First-principles data

According to MACE-MPA-0 (machine-learned potential), tetragonal Nb2CoAl8 (P4/mmm, no. 123) has a C44 of 84.60 GPa, a Poisson's ratio (Hill) of 0.289, an aggregate compressional wave velocity VP of 7.076 km/s, an aggregate shear-wave velocity VS of 3.856 km/s and a Debye temperature from elastic constants of 515.0 K.
According to DFT-PBEsol, cubic Mg2FeH6 (Fm-3m, no. 225) (at 5 GPa) has a VRH shear modulus G of 73.45 GPa, a VRH Young's modulus of 178.3 GPa, a C11 of 199.6 GPa, a C12 of 55.87 GPa and a C44 of 74.51 GPa.
According to MACE-MPA-0 (machine-learned potential), hexagonal Hf3PtAl3Si2 (P-62m, no. 189) has a formation energy from the elements of -0.8 eV/atom.
According to rev-vdW-DF2, orthorhombic CoB (Pnma, no. 62) (-0.8% biaxial strain in the (001) plane) has a D(E) averaged from about 0.2 eV below to about 0.2 eV above EF of 0.203 states/eV per atom, a strain energy per atom of 1.574 meV per atom and a direction-averaged in-plane stress σip (positive for tension) of -4.144 GPa.
According to DFT-PBEsol, FeAl (Pm-3m) has a magnetic moment of 0.3 Bohr magnetons per atom.
At the hybrid DFT (HSE06) level, monoclinic AlHBr (C2/m, no. 12) (on the lattice of InHBr) shows a calculated band gap of 2.3 eV.
At the DFT (r2SCAN) level, rhombohedral Cd3Hg2Se5 (R3m, no. 160) shows a cell parameter a of 4.356 Å, a c-axis lattice parameter of 53.19 Å, a volumetric mass density of 6.461 g/cc and a mean distance to the closest neighbouring atom of 2.661 Å.
According to optB88-vdW, triclinic Ba2TeSe2S (P1, no. 1) (remark: doubtful: the gap is so narrow that the bands may be inverted) has an electron effective mass of 0.08 m_0.